YAlC (Cmcm, No. 63), neutral V_Y, at the Y-rich extreme; r2SCAN+rVV10; formation energy of the unrelaxed defect 5.74 eV
La2BiN (P4/nmm, No. 129), neutral V_La, Wyckoff position 2a at (0.75, 0.25, 0), La-rich limit; r2SCAN+rVV10; formation energy of the unrelaxed defect 6.80 eV
Mg8Rh4B (Fd-3m, No. 227), neutral V_Mg, 48f position, fractional coordinates 0.42, 0.12, 0.12, magnesium-rich environment; DFT (r2SCAN); formation energy of the unrelaxed defect 2.23 eV; change in net magnetic moment 0.0 μB
ScCuSi (P-62m, No. 189), neutral V_Si, Wyckoff position 1a at (0, 0, 0), Si-rich limit; DFT (r2SCAN); formation energy of the unrelaxed defect 2.85 eV; change in net magnetic moment 0.0 μB
CaMg3SiN4 (I41/a, No. 88), neutral V_Ca, at the Ca-rich extreme; DFT (r2SCAN); formation energy of the unrelaxed defect 6.71 eV; change in net magnetic moment 2 μB
hexagonal pentaniobium trisilicide, neutral V_Si, at the Si-rich extreme; DFT (r2SCAN); formation energy of the unrelaxed defect 4.26 eV; change in net magnetic moment 0.0 μB
sodalite-type Ca4Al6O12Te, neutral V_O, at the O-rich extreme; DFT (r2SCAN); formation energy of the unrelaxed defect 6.92 eV; change in net magnetic moment 0.0 μB
calcium thioaluminate (Fddd, No. 70), neutral V_S, Wyckoff site 32h, x = 0.0, y = 0.34, z = 0.5, sulfur-rich growth; DFT (r2SCAN); formation energy of the unrelaxed defect 4.52 eV; change in net magnetic moment 0.0 μB
orthorhombic perovskite calcium titanate, neutral V_O, 8d site (0.21, 0.54, 0.71), O-rich conditions; DFT (r2SCAN); formation energy of the unrelaxed defect 6.55 eV; change in net magnetic moment 0.0 μB
TbAgAs2 (Pnma, No. 62), neutral V_Tb, at the Tb-rich extreme; DFT (r2SCAN); formation energy of the unrelaxed defect 5.81 eV; ΔM_tot (excluding 4f moments) 0.0 μB
YCu4In (F-43m, No. 216), neutral V_Cu, at the Cu-rich extreme; DFT (r2SCAN); formation energy of the unrelaxed defect 1.30 eV; change in net magnetic moment 0.0 μB
dicalcium ruthenate (Pbca, No. 61), neutral V_O, 8c site (0.19, 0.2, 0.53), under O-rich conditions; DFT (r2SCAN); formation energy of the unrelaxed defect 4.42 eV; change in net magnetic moment 0.0 μB